Within PBEsol, a (111) superlattice of perovskite BaTiO3 and CaTiO3 (1 and 1 cation planes in turn, stress-free, space group R3, pseudocubic axes a ≤ b ≤ c) (remark: not checked against measurements; the cell is polar, so this may be a frozen ferroelectric's response) is found to have a P_ionic from formal oxidation states of 32.6 μC cm⁻².

a (001) superlattice of perovskite CaTiO3 and CaHfO3 (1 and 1 cation planes in turn, stress-free, space group P21, pseudocubic axes a ≤ b) was studied in PBEsol (remark: not checked against measurements; the cell is polar, so this may be a frozen ferroelectric's response), where its P_ionic from formal oxidation states equals 6.6 μC cm⁻².

Within LDA, perovskite SrTiO3 with 6 Ca for Sr and 6 Hf for Ti in 8 formula units (one quasi-random cell, stress-free, space group P1, pseudocubic axes a ≤ b ≤ c) (remark: not checked against measurements; the perovskite cell's tilts and polarity may come from its cation order; the cell is polar, so this may be a frozen ferroelectric's response; omits the quantum motion that keeps real SrTiO3 non-polar; includes local shifts around the defects) is found to have a P_ionic from formal oxidation states of 7.6 μC cm⁻².

Within PBEsol, rutile TiO2 with 1 Ti replaced by Sc and 1 interstitial lithium in a supercell of 16 formula units (lowest-energy arrangement identified, zero stress, space group P1, ideal rutile cell setting with a ≤ b) (remark: not checked against measurements; the rutile cell can't hold a distortion that may lower it; the cell is polar, so this may be a frozen ferroelectric's response; undoped rutile TiO2 comes out much too soft; includes local shifts around the defects) is found to have a P_ionic from formal oxidation states of 4.3 μC cm⁻².